DFT results

formula & space group & system & theory & remark & result \\
\hline
rhombohedral perovskite LaAlO$_{3}$ & - & Ni at an interstitial site, atoms exchanged with reservoirs of the pure elements & HSE & a lower state may be missing; a hybrid suits this metal reservoir poorly; not checked against measurements & defect formation energy with E$_{F}$ halfway between the VBM and CBM 3.67 eV; most stable charge state with the Fermi level at midgap 1 e; defect formation energy at the valence band maximum (q = +2) -1.50 eV; defect formation energy at the valence band maximum (q = +1) 0.93 eV; defect formation energy at the valence band maximum (q = 0) 5.83 eV \\
cubic Sc2O3 & Ia-3 & interstitial Co, with the pure elements as reservoirs & r2SCAN with HSE06 band edges & a lower state may be missing; not checked against measurements & defect formation energy with E$_{F}$ halfway between the VBM and CBM 2.26 eV; most stable charge state with the Fermi level at midgap 1 e \\
stibnite Sb$_{2}$S$_{3}$ & - & vanadium on the Sb site, 4c site, 5 sulfur neighbours, average distance 2.70 Å, chemical potentials fixed at the pure-element values & r2SCAN+rVV10 with HSE06 band edges & not checked against measurements & defect formation energy with E$_{F}$ halfway between the VBM and CBM -1.46 eV; most stable charge state with the Fermi level at midgap 0.00 e \\
ordered In$_{0.75}$Al$_{0.25}$As & P-43m & Rh on the In site, ordered structure, atoms exchanged with the bulk elements & rev-vdW-DF2 with HSE06 band edges & not checked against measurements & defect formation energy with E$_{F}$ halfway between the VBM and CBM 1.51 eV; most stable charge state with the Fermi level at midgap 1 e \\